Simulation summary

formula, symmetry, system, method, formation energy per atom [eV per atom], observed
monoclinic Na2Zn2O3, P21/c, -, r²SCAN, -1.58, -
orthorhombic SnRuSe, Pmn21, -, r2SCAN+rVV10, -0.37, -
tetragonal Mo4SiP, P4/mcc, -, r²SCAN, -0.33, -
orthorhombic Li2CrO4, Cmcm, -, r²SCAN, -2.12, Li2CrO4 (R-3): formation enthalpy -331.9 kcal/mol (298 K)
monoclinic Cd(OH)2, P21, -, rev-vdW-DF2, -1.08, "Cd(OH)2 (hexagonal, P-3m1): formation enthalpy -561 kJ/mol (298 K)"
orthorhombic NaLiWO4, Pnma, -, r²SCAN, -2.26, -
cubic Ir4InSb12, Im-3, -, r²SCAN, -0.34, -
orthorhombic K2SiP2, Ibam, -, r²SCAN, -0.62, -
cubic NaBaCoH6, F-43m, -, r²SCAN, -0.45, -
tetragonal Ti2TcRu, P4/mmm, -, r²SCAN, -0.69, -
tetragonal SrIn2Pb2, I4/mmm, -, PBEsol, -0.19, -
orthorhombic Cs2InCl4, Cmmm, -, r2SCAN+rVV10, -1.92, -
tetragonal NiPdZn2, I4/mmm, -, PBEsol, -0.40, -
6R-TaS2, -, -, r2SCAN+rVV10, -1.20, TaS2 (phase not stated): formation enthalpy -354 kJ/mol (298.15 K)
Ti2NbIn, Fm-3m, -, r²SCAN, -0.15, -
orthorhombic Re2Si, Pnma, -, r²SCAN, -0.23, -
Mo3Be, Pm-3n, -, r²SCAN, 0.00, -
tetragonal Rb2HfI6, I4/m, -, r2SCAN+rVV10, -1.39, -
monoclinic NaSbO2, C2/c, -, r²SCAN, -1.62, -
monoclinic Cd(IO3)2, P21, -, r²SCAN, -0.58, -
cubic Li2S, Fm-3m, -, LDA, -1.43, "formation enthalpy -1.544 eV/atom (cubic, 298 K)"
monoclinic RbSO2F, Cm, -, r²SCAN, -1.89, -
PbSnSeS, P4/nmm, -, rev-vdW-DF2, -0.53, -
LaBiO2Se, I4mm, no spin, r²SCAN, -2.22, -